Within SevenNet-l3i5 (machine-learned potential), AuCs3S [#194] (remark: doubtful: it relaxed to a cell whose proportions differ from the given one's by over 8%) is found to have a formation energy of -0.60 eV/atom.
Nb3Hf3C2N4 [#8] was studied in r²SCAN, where its formation energy equals -1.42 eV/atom.